Computed values

Within HSE12s, ruthenium at the rhodium position in RhCo4 [P-6m2] (25% Ru) (remark: doubtful: the cell isn't fully relaxed) is found to have a N(E) within ~0.4 eV of EF of 0.290 states/eV per atom, a spin polarisation near the Fermi level of -8.65 %, a M_tot per cell of 38.4 Bohr magnetons and a maximum site-projected spin moment of 2.539 Bohr magnetons.

Within r²SCAN+SOC, Ta4CuGa [P4/mcc] is found to have a N(E) within ~0.4 eV of EF of 0.695 states/eV per atom.

A neutral Sc vacancy (site 1 of 2) in Sc3TiN4 [Cmmm] (32-atom cell) was studied in PBEsol, where its N(E) within ~0.4 eV of EF equals 0.104 states/eV per atom.

Within PBEsol, Cu7Zn2 [P-62m] is found to have a N(E) within ~0.4 eV of EF of 0.285 states/eV per atom.

Within rVV10, YNiAu [P21/c] is found to have a N(E) within ~0.4 eV of EF of 0.671 states/eV per atom.

Within HSE06, germanium at the silicon position (site 3 of 3) in Ti3MoSi4 [Cmc21] (6.25% Ge) is found to have a N(E) within ~0.4 eV of EF of 0.442 states/eV per atom.

Within r2SCAN, Ta2Nb3Fe [Cm] is found to have a N(E) within ~0.4 eV of EF of 0.966 states/eV per atom, a spin polarisation near the Fermi level of -3.21 %, an arithmetic mean of the Voigt and Reuss shear moduli of 45.69 GPa, a Young's modulus (Voigt–Reuss–Hill average) of 126.1 GPa, a maximum site-projected spin moment of 1.983 Bohr magnetons and an enthalpy of mixing ΔH_mix from the C2/m end members Ta5Fe and Nb5Fe of 15.78 meV/atom.

A neutral germanium vacancy defect in La3In4Ge [I4/mcm] (32-atom cell) was studied in r2SCAN, where its N(E) within ~0.4 eV of EF equals 0.586 states/eV per atom.

Within LAK, a neutral Al vacancy (site 1 of 3) in AgAl6 [I4/mmm] (35-atom cell) (remark: doubtful) is found to have a N(E) within ~0.4 eV of EF of 0.303 states/eV per atom.

Within PBEsol, antimony at the gold position in Hf2AuN [P63/mmc] (1 in 8) is found to have a N(E) within ~0.4 eV of EF of 0.455 states/eV per atom.

Ta2NbV2N5 [P3m1] was studied in BEEF-vdW, where its N(E) within ~0.4 eV of EF equals 0.157 states/eV per atom.

Within PBEsol, the neutral boron interstitial in Y8Ge3TeSe4 [R-3m] (32-atom cell) is found to have a N(E) within ~0.4 eV of EF of 0.306 states/eV per atom.

VNbO4 [C2/m] was studied in PBEsol, where its N(E) within ~0.4 eV of EF equals 0.480 states/eV per atom, its spin polarisation near the Fermi level equals 90.39 % and its maximum site-projected spin moment equals 1.369 Bohr magnetons.

Gallium at the germanium position in BaAl2Ge2 [I4/mmm] (1 in 10) was studied in AM05, where its N(E) within ~0.4 eV of EF equals 0.289 states/eV per atom.

Magnesium at the silver position in AgCu5Zn4 [P4/mmm] (1 in 4) was studied in vdW-DF2 (remark: doubtful: it relaxed to a cell whose proportions differ from the given one's by over 8%), where its N(E) within ~0.4 eV of EF equals 0.290 states/eV per atom.

Within PBEsol, gallium at the silicon position in Sr3Pd7Si2 [C2/m] (1 in 6) is found to have a N(E) within ~0.4 eV of EF of 0.389 states/eV per atom.

Within HSE06, Y substituting for Tb in TbCoC [P42/mmc] (25% Y) is found to have a N(E) within ~0.4 eV of EF of 0.284 states/eV per atom, a spin polarisation near the Fermi level of -30.11 %, a M_tot per cell of 25.71 Bohr magnetons and a maximum site-projected spin moment of 5.963 Bohr magnetons.

A neutral nickel antisite on the platinum site in CoPtNi2 [I-4m2] (32-atom cell) was studied in r2SCAN, where its N(E) within ~0.4 eV of EF equals 0.976 states/eV per atom, its spin polarisation near the Fermi level equals -70.91 %, its M_tot per cell equals 31.27 Bohr magnetons and its maximum site-projected spin moment equals 2.060 Bohr magnetons.

A neutral palladium vacancy defect (site 3 of 3) in Sr4PtPd5P6 [Immm] (32-atom cell) was studied in HSE06, where its N(E) within ~0.4 eV of EF equals 0.249 states/eV per atom.

Hf2Ni2SiGe3 [Pm] was studied in HSE06, where its N(E) within ~0.4 eV of EF equals 0.223 states/eV per atom and its enthalpy of mixing ΔH_mix from the Cmcm end members HfNiSi2 and HfNiGe2 equals 6.263 meV/atom.

Copper at the cobalt position in L12 TaCo3 [Pm-3m] (1 in 24) was studied in HSE06, where its N(E) within ~0.4 eV of EF equals 0.365 states/eV per atom.

Hafnium at the niobium position (site 1 of 2) in TaNb2WCo12 [P3m1] (1 in 6) was studied in HSE06, where its N(E) within ~0.4 eV of EF equals 0.439 states/eV per atom.

Within HSE06, a neutral titanium vacancy defect (site 1 of 2) in TiNbC [R3m] (24-atom cell) is found to have a N(E) within ~0.4 eV of EF of 0.406 states/eV per atom.

Within HSE06, a neutral sulfur self-interstitial in Nb6InS8 [P3] (30-atom cell) (remark: doubtful: the average over energy may be far from the value at the Fermi level itself, and can even change the other way) is found to have a N(E) within ~0.4 eV of EF of 0.118 states/eV per atom.

Within HISS, Ta2RuCo5 [Cmmm] is found to have a N(E) within ~0.4 eV of EF of 0.242 states/eV per atom.

NbRhNi [Amm2] was studied in optPBE-vdW, where its N(E) within ~0.4 eV of EF equals 0.747 states/eV per atom.

A neutral silicon vacancy defect (site 3 of 5) in SnSi5C2Ge4 [P1] (24-atom cell) was studied in HSE06, where its N(E) within ~0.4 eV of EF equals 0.118 states/eV per atom.

Zirconium at the tantalum position in MgTaNi2 [P4/mmm] (1 in 8) was studied in PBEsol, where its N(E) within ~0.4 eV of EF equals 0.697 states/eV per atom.

Hafnium at the scandium position in ScZrRuIr [F-43m] (1 in 8) was studied in r2SCAN, where its N(E) within ~0.4 eV of EF equals 0.405 states/eV per atom.

TiIrRhGa [I-4m2] was studied in MVS, where its N(E) within ~0.4 eV of EF equals 0.291 states/eV per atom.

Within vdW-DF-C09, Hf2TiVN4 [R-3m] is found to have a N(E) within ~0.4 eV of EF of 0.482 states/eV per atom.

A neutral V vacancy (site 4 of 5) in V12Ga3Sn [Pmmm] (32-atom cell) was studied in r²SCAN+SOC, where its N(E) within ~0.4 eV of EF equals 1.242 states/eV per atom.